{"formula": "Ga3AsSe3", "sg": "Cm, No. 8", "case": "T/K = 600", "xc": "r2SCAN+rVV10", "median group velocity of heat-carrying phonons along the direction of lowest thermal conductivity [km/s]": 1.4, "median heat-carrier lifetime in the least thermally conductive direction [ps]": 17}
{"formula": "MgNi3F8", "sg": "R-3m", "case": "at 300 K", "xc": "r2SCAN+U+rVV10", "median group velocity of heat-carrying phonons along the direction of lowest thermal conductivity [km/s]": 1.2, "median heat-carrier lifetime in the least thermally conductive direction [ps]": 9.3}
{"formula": "calcium tin sulfide Ca3Sn2S7", "sg": "P6_3, No. 173", "case": "T/K = 300", "xc": "r2SCAN+rVV10", "median group velocity of heat-carrying phonons along the direction of highest thermal conductivity [km/s]": 2.7, "τ_median of heat carriers along the axis of largest κ [ps]": 14}
{"formula": "CdI2-type VCl2", "sg": "P-3m1", "case": "at 300 K", "xc": "r2SCAN+U+rVV10", "median group velocity of heat-carrying phonons along the direction of lowest thermal conductivity [km/s]": 1.4, "median heat-carrier lifetime in the least thermally conductive direction [ps]": 20}
{"formula": "Sr2InAlO5", "sg": "Cmc21", "case": "at 600 K", "xc": "r²SCAN", "median group velocity of heat-carrying phonons along the direction of lowest thermal conductivity [km/s]": 2.3, "median heat-carrier lifetime in the least thermally conductive direction [ps]": 6.1}
{"formula": "barium scandium sulfide BaSc2S4", "sg": "Pnma, No. 62", "case": "T/K = 300", "xc": "r²SCAN", "median group velocity of heat-carrying phonons along the direction of lowest thermal conductivity [km/s]": 2.4, "median heat-carrier lifetime in the least thermally conductive direction [ps]": 20}
{"formula": "CdI2-type zirconium diselenide", "case": "T/K = 600", "xc": "r2SCAN+rVV10", "median group velocity of heat-carrying phonons along the direction of highest thermal conductivity [km/s]": 2.3, "τ_median of heat carriers along the axis of largest κ [ps]": 7.4}
{"formula": "ZrSe2S", "sg": "P2_1/m, No. 11", "case": "T/K = 300", "xc": "r2SCAN+rVV10", "median group velocity of heat-carrying phonons along the direction of lowest thermal conductivity [km/s]": 1.7, "median heat-carrier lifetime in the least thermally conductive direction [ps]": 31}